Computed values

Crystal	Space group	Theory	Modulus of rigidity [GPa]	Young's modulus [GPa]	ν	Mass density [g/cm^3]	Bulk modulus (K) [GPa]	Universal anisotropy index A^U
Ba3MoN4	Pbca	r²SCAN	21.5	56.4	0.31	5.44	48.0	0.62